DFT results

Formula & Symmetry & Case & Theory & Result & experimental value \\
\hline
Hg5Se2Te3 & R3m & +3% biaxial strain in the (001) plane, other dimensions held & SevenNet-l3i5 (machine-learned potential) & lowest optical-branch frequency at the BZ center (negative for an imaginary mode) 16.56 cm-1 & - \\
ZrSc$_{2}$SrO$_{6}$ & #155 & - & PBEsol & density ρ 4.857 g cm⁻³; average distance from each atom to its closest neighbor 2.039 Å; a 5.614 Å; c-axis lattice parameter 13.70 Å; Zr-site bond length averaged over the 3 nearest neighbours 1.995 Å & - \\
PtVSi & #216 & - & r²SCAN & density of states within about 0.2 eV of the Fermi energy 0.616 states/eV per atom; ⟨v$_{F}$⟩ 1.849 10⁵ m/s; spin polarization near the Fermi level 100 %; largest atomic spin magnetic moment 1.107 μB & - \\
Ti$_{3}$WSi$_{4}$ & #6 & uniaxial strain ∥ [100]: +0.5% & PW91 & density of states within about 0.2 eV of the Fermi energy 0.558 states/eV per atom & - \\
MoWTa$_{2}$P$_{4}$ & #6 & - & PBE & a 5.831 Å; b-axis length 3.344 Å; c-axis lattice parameter 6.344 Å; density ρ 10.28 g cm⁻³; average distance from each atom to its closest neighbor 2.476 Å; conventional unit cell angle β 90.06 degrees & - \\
In$_{4}$P$_{2}$AsBi & #160 & - & SevenNet-l3i5 (machine-learned potential) & E$_{form}$ -0.11 eV atom⁻¹ & - \\
bcc indium & - & - & PBEsol & density ρ 7.472 g cm⁻³; average distance from each atom to its closest neighbor 3.212 Å; a 3.709 Å; In-site bond length averaged over the 8 nearest neighbours 3.212 Å & In (face-centred tetragonal, I4/mmm): density 7.29 g/cm³ (293 K, X-ray diffraction) \\
NbSiP & P4/nmm & on the lattice of NbSiAs & PET-OMat-S (machine-learned potential) & elastic stiffness constant C$_{44}$ 75.26 GPa; Poisson's ratio (Hill) 0.205; polycrystalline longitudinal elastic wave velocity v$_{l}$ 6.966 km s⁻¹; polycrystalline shear wave velocity 4.242 km s⁻¹; Debye temperature derived from elastic moduli 548.7 K & - \\